Simulation summary

| Compound | Space group | Functional | Alloy formation enthalpy from the I4/mmm parent compounds BaO2 and SrO2 [meV per atom] |
|---|---|---|---|
| orthorhombic ordered Ba0.5Sr0.5O2 | #65 | r2SCAN | 33.21 |